Calculated properties

RS-DDH predicts that SrCaNCl (space group R3m) has a calculated min. direct gap of 3.638 eV.

SevenNet-l3i5 (machine-learned potential) predicts that Cd3Zn2SSe4 (space group R3m) has a C44 of 14.29 GPa, a VRH Poisson's ratio of 0.349, a polycrystalline longitudinal sound velocity of 3.769 km s⁻¹, a polycrystalline transverse sound velocity of 1.813 km s⁻¹ and a θD^el of 203.3 K.

PBEsol gives HfW4VN6 (space group P3m1) (at the lattice parameters of HfTi4VN6) a D(E) averaged from about 0.4 eV below to about 0.4 eV above EF of 0.520 states/eV per atom.

SevenNet-l3i5 (machine-learned potential) predicts that La2PdGa (space group Amm2) (remark: doubtful: it relaxed to a cell whose proportions differ from the given one's by over 8%) has a lowest zone-centre optic mode frequency (negative when imaginary) of 52.48 cm-1.

revPBE0 gives Cu2ZnSnS4 (space group I-4) (-2.4% biaxial strain in the (001) plane) a calculated electronic band gap of 2.04 eV.

r²SCAN predicts that Zn3Si (space group Pmm2) has an average volume per atom of 15.0 Å³/atom.

AM05 gives Co2Ni2GeSi (space group P4mm) (remark: doubtful: it includes the strain energy of another functional's geometry) a formation enthalpy of -0.31 eV/atom.

HSE06 predicts that CaCuP (space group P63/mmc) has an average volume per atom of 18.6 Å³/atom.